[scalar-relativistic r²SCAN] Zr–Au pair (neutral atoms, isolated), most stable electronic state found, E = 0 for the dissociated atoms (remark: not checked against measurements; r2SCAN's free Zr atom has a configuration that isn't the lowest in CCSD(T)): interaction energy at a separation of 1.1 Å = 157.5 eV, interaction energy at a separation of 1.2 Å = 99.43 eV, interaction energy at a separation of 1.3 Å = 63.12 eV, interaction energy at a separation of 1.4 Å = 40.02 eV, interaction energy at a separation of 1.5 Å = 25.02 eV, interaction energy at a separation of 1.6 Å = 15.28 eV
[ωB97M-V//ωB97X-D3(BJ)] gas-phase dissociative electron attachment e⁻ + InMe3(PMe3) → InMe3⁻ + PMe3 (remark: not checked against measurements): thermochemical threshold E_th(0 K) = 0.49 eV